First-principles data

Formula, Symmetry, System, Functional, Remark, Surface formation energy [J m⁻²]
monoclinic ScBi3S6, P21/m, "(010) surface, 7.7 Å film", HSE06, doubtful: it includes the strain energy of another functional's geometry, 0.27